We ran r2SCAN+rVV10 on ZnBe2Cl6 [Ccce] and found that its net magnetic moment μ is 0.00 μB per atom. In experiments on YTe (Fm-3m), the superconducting temperature is 1.02 K. When tetragonal YTe [P4/nmm, no. 129] is calculated with anisotropic Eliashberg theory in PBEsol, the T_c obtained by solving the anisotropic Eliashberg equations is 0.5 K.